WSi$_{2}$ (space group I4/mmm, no. 139), fluorine interstitial defect (F$_{i}$), in equilibrium with F$_{2}$ at 1 bar, compound phases excluded
functional: RPBE on rescaled r2SCAN geometries
remark: not checked against measurements
log10 of the equilibrium concentration of dissolved F in atoms per host atom at 100 °C: -47.6
log10 of the equilibrium concentration of dissolved F in atoms per host atom at 400 °C: -28.1
log10 of the equilibrium concentration of dissolved F in atoms per host atom at 800 °C: -19.0

Zr (space group P63/mmc), interstitial F, under 1 bar each of HF and H2, if no compound forms
functional: PBEsol on rescaled r2SCAN geometries
remark: not checked against measurements; beyond the dilute limit, so only a formal value
log10 of the equilibrium concentration of dissolved F in atoms per host atom at 100 °C: 9.2
log10 of the equilibrium concentration of dissolved F in atoms per host atom at 400 °C: 3.1
log10 of the equilibrium concentration of dissolved F in atoms per host atom at 800 °C: 0.4

Ti2AlN (space group P63/mmc), interstitial F, under 1 bar of F2, if no compound forms
functional: RPBE on rescaled r2SCAN geometries
remark: not checked against measurements; beyond the dilute limit, so only a formal value
log10 of the equilibrium concentration of dissolved F in atoms per host atom at 100 °C: 22.6
log10 of the equilibrium concentration of dissolved F in atoms per host atom at 400 °C: 10.5
log10 of the equilibrium concentration of dissolved F in atoms per host atom at 800 °C: 5.0

Mo2C (space group Pbcn), interstitial F, under 1 bar each of HF and H2, if no compound forms
functional: r²SCAN
remark: not checked against measurements
log10 of the equilibrium concentration of dissolved F in atoms per host atom at 100 °C: -46.0
log10 of the equilibrium concentration of dissolved F in atoms per host atom at 400 °C: -27.5
log10 of the equilibrium concentration of dissolved F in atoms per host atom at 800 °C: -18.8